Simulation summary

* bare Mo(110) versus hydroxylated monoclinic ZrO<sub>2</sub>(-111), with 4.5 bridging OH per nm², initial uptake of MoO2Cl2 after the inhibitor butanal (100 Pa; a full layer wherever it stays), 10 Pa precursor partial pressure: transition-state theory on r²SCAN+rVV10 (no better than guessing on published processes) (remark: this method missed its lab check on sticking probabilities; first steps on ideal surfaces, not a film's selectivity; this approach missed its lab check on selectivity; uptake on Mo(110) is rough; uptake on ZrO2 is rough) log10 of the Mo(110)/ZrO<sub>2</sub> uptake rate ratio at 250 °C -10.8, log10 of the Mo(110)/ZrO<sub>2</sub> uptake rate ratio at 400 °C -9.4, log10 of the Mo(110)/ZrO<sub>2</sub> uptake rate ratio at 550 °C -8.5